First-principles data

[vdW-DF-C09] AsSBr (P63mc): mean atomic volume = 23.9 A^3/atom
[PET-OMAD-S (machine-learned potential)] ZnAlBO4 (I-4), -0.8% biaxial strain in the (001) plane: mean atomic volume = 10.1 A^3/atom